First-principles data

AuGaSiF6 in R3m by r2SCAN → volume 16.2 Å³/atom
Cr2SnBi4 intermetallic in P-1 by r2SCAN+rVV10 → largest atomic moment 3.02 μB, magnetisation 0.00 T, size of the spin polarisation at Fermi level 13 %
B2 CoGa in Pm-3m by r2SCAN → magnetic moment 0.00 μB/atom
Ba2Sm2MnFe3O11 in P1 by r2SCAN (remark: 4f moments left out; the magnetic order is undecided) → magnetic moment 0.21 μB/atom
NaFe4As12 in Im-3 by r2SCAN → density 6.58 g/cm³, energy above competing phases 14 meV/atom, cohesive energy 3.34 eV/atom, states at Fermi level 0.39 per eV per atom
InGaS3 in P61 by r2SCAN+rVV10 → magnetic moment 0.00 μB/atom
AgCuSb2Te2S2 in Cmc21 by vdW-DF3-opt2 → formation energy -0.13 eV/atom
Ti2WO7 in C2/m by r2SCAN+rVV10 → magnetic moment 0.00 μB/atom
CaAlSn5 intermetallic in P3 by r2SCAN → formation energy -0.19 eV/atom
TiNbNi2 in Pm, no spin by r2SCAN → volume 13.6 Å³/atom
ZrTi3C2 in P-3m1 by r2SCAN → formation energy -0.67 eV/atom
magnesium nickel titanium nitride Mg2NiTi5N8 in C2/m by r2SCAN → bulk modulus 226 GPa